Simulation summary

r2SCAN gives Ba3Sc2O5Te (P4/mmm) an elastic constant (C11) of 158 GPa, an elastic constant (C12) of 80.9 GPa, an elastic constant (C13) of 47.3 GPa, an elastic constant (C33) of 96.5 GPa, an elastic constant (C44) of 46.9 GPa and an elastic constant (C66) of 77.1 GPa.
r2SCAN predicts that VRuB2 (Pmc21) has an elastic constant (C44) of 89.2 GPa, an elastic constant (C55) of 221 GPa and an elastic constant (C66) of 207 GPa.